Computed values

- MgHf2O5 in Cmcm: SevenNet-0 (machine-learned potential) volume per atom 13.5 Å3/atom